Relaxed structures from a DFT study of the reaction GeH2* → Ge* + H2(g) (elimination from an adsorbed fragment; the group's H leaves with one of its own H atoms) bridging the two atoms of one dimer (Ge and Ge) on otherwise H-covered Ge(001)-2×1

They can include metastable forms and reference structures, such as a clean host or a free molecule. Learned potentials proposed many of the starting structures, and made any amorphous part.

A slab (Ge113H48), relaxed in r2SCAN+rVV10 with the first 64 atoms held:
161
Lattice="16.001 0 0 0 16.001 0 0 0 25" pbc="T T F"
H 2 0.829 6
H 6 0.829 6
H 10.001 0.829 6
H 14.001 0.829 6
H 2 3.171 6
H 6 3.171 6
H 10.001 3.171 6
H 14.001 3.171 6
H 2 4.829 6
H 6 4.829 6
H 10.001 4.829 6
H 14.001 4.829 6
H 2 7.171 6
H 6 7.171 6
H 10.001 7.171 6
H 14.001 7.171 6
H 2 8.83 6
H 6 8.83 6
H 10.001 8.83 6
H 14.001 8.83 6
H 2 11.172 6
H 6 11.172 6
H 10.001 11.172 6
H 14.001 11.172 6
H 2 12.83 6
H 6 12.83 6
H 10.001 12.83 6
H 14.001 12.83 6
H 2 15.172 6
H 6 15.172 6
H 10.001 15.172 6
H 14.001 15.172 6
Ge 2 2 7
Ge 6 2 7
Ge 10.001 2 7
Ge 14.001 2 7
Ge 2 6 7
Ge 6 6 7
Ge 10.001 6 7
Ge 14.001 6 7
Ge 2 10.001 7
Ge 6 10.001 7
Ge 10.001 10.001 7
Ge 14.001 10.001 7
Ge 2 14.001 7
Ge 6 14.001 7
Ge 10.001 14.001 7
Ge 14.001 14.001 7
Ge 0 2 8.414
Ge 4 2 8.414
Ge 8.001 2 8.414
Ge 12.001 2 8.414
Ge 0 6 8.414
Ge 4 6 8.414
Ge 8.001 6 8.414
Ge 12.001 6 8.414
Ge 0 10.001 8.414
Ge 4 10.001 8.414
Ge 8.001 10.001 8.414
Ge 12.001 10.001 8.414
Ge 0 14.001 8.414
Ge 4 14.001 8.414
Ge 8.001 14.001 8.414
Ge 12.001 14.001 8.414
Ge 4.031 0 9.822
Ge 7.969 0 9.822
Ge 12.032 0 9.822
Ge 15.97 0 9.822
Ge 4.029 3.999 9.821
Ge 7.967 3.999 9.819
Ge 12.033 3.998 9.819
Ge 15.971 4 9.821
Ge 4.034 8 9.825
Ge 7.976 8.001 9.83
Ge 12.025 8 9.83
Ge 15.967 8.001 9.825
Ge 4.029 12.002 9.821
Ge 7.967 12.003 9.819
Ge 12.034 12.002 9.819
Ge 15.971 12.001 9.82
Ge 2 0 11.15
Ge 10 0 11.149
Ge 10 3.994 11.14
Ge 10 12.007 11.139
Ge 2 4 11.15
Ge 2 8 11.15
Ge 10 8 11.176
Ge 2 12 11.15
Ge 6 0 11.32
Ge 14.001 0 11.32
Ge 5.998 3.997 11.316
Ge 14.002 3.997 11.316
Ge 6.005 8.001 11.325
Ge 13.996 8 11.326
Ge 5.998 12.004 11.316
Ge 14.002 12.003 11.316
Ge 2 2 12.513
Ge 10 2 12.507
Ge 1.999 6 12.514
Ge 10 5.984 12.523
Ge 2 10.001 12.514
Ge 10 10.018 12.522
Ge 2 14.001 12.513
Ge 10 14.001 12.507
Ge 5.999 2 12.782
Ge 14.002 2 12.782
Ge 5.995 5.993 12.782
Ge 14.005 5.993 12.783
Ge 5.995 10.008 12.782
Ge 14.006 10.008 12.782
Ge 5.999 14.001 12.782
Ge 14.001 14.001 12.782
Ge 0.118 2 14.073
Ge 3.882 2 14.073
Ge 8.12 1.996 14.068
Ge 11.881 1.995 14.068
Ge 0.119 6 14.075
Ge 3.88 5.999 14.074
Ge 8.111 5.964 14.077
Ge 11.889 5.964 14.077
Ge 0.119 10.002 14.075
Ge 3.881 10.001 14.075
Ge 8.111 10.037 14.076
Ge 11.889 10.037 14.076
Ge 0.118 14.001 14.073
Ge 3.882 14.001 14.073
Ge 8.119 14.006 14.069
Ge 11.881 14.005 14.068
Ge 0.752 0 15.334
Ge 3.247 0 15.334
Ge 8.753 0.001 15.331
Ge 11.247 0 15.331
Ge 0.752 3.999 15.335
Ge 3.247 3.999 15.335
Ge 0.751 8.001 15.335
Ge 3.248 8 15.334
Ge 8.721 8.001 15.261
Ge 11.281 8.001 15.263
Ge 0.752 12.002 15.335
Ge 3.247 12.002 15.335
Ge 8.753 3.979 15.351
Ge 11.247 3.978 15.351
Ge 8.753 12.022 15.351
Ge 11.247 12.022 15.351
H 0.216 -0.001 16.776
H 3.783 0 16.776
H 8.214 0 16.772
H 11.786 0 16.772
H 0.216 3.997 16.777
H 3.783 3.999 16.777
H 8.213 3.974 16.791
H 11.787 3.975 16.791
H 0.214 8 16.776
H 3.784 8.001 16.776
H 0.215 12.002 16.777
H 3.783 12.003 16.777
H 8.213 12.022 16.791
H 11.787 12.024 16.791
Ge 9.999 8.006 17.323
H 10 6.735 18.172
H 9.999 9.268 18.184

A slab (Ge113H46), relaxed in r2SCAN+rVV10 with the first 64 atoms held:
159
Lattice="16.001 0 0 0 16.001 0 0 0 25" pbc="T T F"
H 2 0.829 6
H 6 0.829 6
H 10.001 0.829 6
H 14.001 0.829 6
H 2 3.171 6
H 6 3.171 6
H 10.001 3.171 6
H 14.001 3.171 6
H 2 4.829 6
H 6 4.829 6
H 10.001 4.829 6
H 14.001 4.829 6
H 2 7.171 6
H 6 7.171 6
H 10.001 7.171 6
H 14.001 7.171 6
H 2 8.83 6
H 6 8.83 6
H 10.001 8.83 6
H 14.001 8.83 6
H 2 11.172 6
H 6 11.172 6
H 10.001 11.172 6
H 14.001 11.172 6
H 2 12.83 6
H 6 12.83 6
H 10.001 12.83 6
H 14.001 12.83 6
H 2 15.172 6
H 6 15.172 6
H 10.001 15.172 6
H 14.001 15.172 6
Ge 2 2 7
Ge 6 2 7
Ge 10.001 2 7
Ge 14.001 2 7
Ge 2 6 7
Ge 6 6 7
Ge 10.001 6 7
Ge 14.001 6 7
Ge 2 10.001 7
Ge 6 10.001 7
Ge 10.001 10.001 7
Ge 14.001 10.001 7
Ge 2 14.001 7
Ge 6 14.001 7
Ge 10.001 14.001 7
Ge 14.001 14.001 7
Ge 0 2 8.414
Ge 4 2 8.414
Ge 8.001 2 8.414
Ge 12.001 2 8.414
Ge 0 6 8.414
Ge 4 6 8.414
Ge 8.001 6 8.414
Ge 12.001 6 8.414
Ge 0 10.001 8.414
Ge 4 10.001 8.414
Ge 8.001 10.001 8.414
Ge 12.001 10.001 8.414
Ge 0 14.001 8.414
Ge 4 14.001 8.414
Ge 8.001 14.001 8.414
Ge 12.001 14.001 8.414
Ge 4.031 -0.001 9.822
Ge 7.969 -0.001 9.822
Ge 12.031 -0.001 9.822
Ge 15.969 -0.001 9.822
Ge 4.028 3.998 9.817
Ge 7.975 4.004 9.829
Ge 12.026 4.004 9.829
Ge 15.973 3.998 9.817
Ge 4.031 8.001 9.823
Ge 7.968 7.999 9.825
Ge 12.033 7.999 9.825
Ge 15.969 8.001 9.823
Ge 4.032 12 9.823
Ge 7.966 12.002 9.818
Ge 12.035 12.002 9.818
Ge 15.97 12 9.823
Ge 10 0.004 11.147
Ge 2.001 3.998 11.148
Ge 2 7.999 11.148
Ge 2 11.999 11.149
Ge 10.001 12.002 11.133
Ge 2 15.999 11.148
Ge 10.001 4.022 11.178
Ge 10 7.993 11.156
Ge 5.996 3.99 11.308
Ge 14.006 3.989 11.308
Ge 5.999 7.995 11.324
Ge 14.002 7.996 11.323
Ge 6.002 11.998 11.322
Ge 13.999 11.998 11.322
Ge 6 15.998 11.319
Ge 14.001 15.997 11.318
Ge 2 1.998 12.511
Ge 10 2.001 12.512
Ge 2 5.998 12.509
Ge 2 9.999 12.512
Ge 10 9.998 12.5
Ge 2 13.999 12.512
Ge 10.001 13.999 12.503
Ge 10.001 6.032 12.573
Ge 6.001 1.996 12.778
Ge 14 1.995 12.778
Ge 5.987 5.983 12.768
Ge 14.014 5.982 12.766
Ge 6.002 9.997 12.788
Ge 13.998 9.997 12.788
Ge 6 13.998 12.781
Ge 14.001 13.998 12.782
Ge 0.116 1.998 14.068
Ge 3.883 1.997 14.068
Ge 8.117 2.008 14.069
Ge 11.883 2.007 14.068
Ge 0.12 5.995 14.066
Ge 3.88 5.995 14.067
Ge 8.075 6.023 14.1
Ge 11.927 6.022 14.099
Ge 0.118 9.999 14.073
Ge 3.882 9.999 14.073
Ge 8.137 10.014 14.073
Ge 11.863 10.014 14.074
Ge 0.118 13.999 14.072
Ge 3.882 13.998 14.071
Ge 8.12 14.006 14.065
Ge 11.88 14.005 14.066
Ge 0.752 -0.001 15.331
Ge 3.248 -0.001 15.331
Ge 8.752 0.006 15.328
Ge 11.247 0.006 15.327
Ge 0.751 3.997 15.329
Ge 3.246 3.997 15.329
Ge 8.752 4.007 15.34
Ge 11.249 4.007 15.337
Ge 0.751 7.995 15.329
Ge 3.248 7.996 15.329
Ge 0.752 11.999 15.334
Ge 3.248 11.999 15.333
Ge 8.754 12.014 15.341
Ge 11.245 12.014 15.341
Ge 8.513 8.027 15.466
Ge 11.49 8.026 15.465
H 0.216 -0.001 16.773
H 3.783 0 16.773
H 11.782 -0.001 16.769
H 0.213 3.999 16.771
H 3.783 3.999 16.771
H 8.223 3.955 16.784
H 11.78 3.956 16.781
H 0.216 7.992 16.771
H 3.782 7.994 16.771
H 0.216 11.999 16.776
H 3.784 12 16.775
H 8.207 12.003 16.778
H 11.792 12.003 16.779
H 8.216 15.998 16.77
Ge 10.001 6.92 16.985
